Crystal	Space group	Functional	Remark	Electron effective mass [m_0]
NaNbO₂	R3m, No. 160	r2SCAN	-	1.15
CuSiPS	R3m, No. 160	TASK	-	0.34
CsBrF₂	P6₃/mmc, No. 194	PBEsol	-	1.17
Pt₃HgO₆	Cmmm, No. 65	r2SCAN	-	6.47
NaRhSSe	R3m	PBEsol	-	0.29
CsGaGeSeS₃	P1, No. 1	r2SCAN	-	0.40
Bi₂Sb₂SeTe₅	C2/m, No. 12	r2SCAN+D3(BJ)	-	0.11
Cd₂Zn₄S₂TeSe₃	C2, No. 5	r2SCAN	-	0.13
BaMg₂P₂O₈	P3̄, No. 147	PBEsol	-	0.50
YCuSnS₃	Ama2, No. 40	PBEsol	-	0.82
Zn₆S₄SeTe	P3m1, No. 156	r2SCAN+D4	-	0.17
GeBiSe₃	R3̄, No. 148	HSE06+D3(BJ)	-	0.13
YTlSTe	R3m, No. 160	HSE06	-	1.12
Zn₂GeSiSbP₃	P1, No. 1	r2SCAN	doubtful	0.38
BaSrCa₂O₂Te₂	P3m1, No. 156	r2SCAN+D3(BJ)	-	0.39
Mg₆ZnO₇	R3̄m, No. 166	PBEsol	-	0.42